First-principles data

HSE06 predicts that MoVTa (Imma, #74) (remark: doubtful: it includes the strain energy of another functional's geometry) has an E$_{mix}$ (ref. TaV$_2$ and TaMo$_2$, both Fd$\bar{3}$m) of -129.8 meV/atom.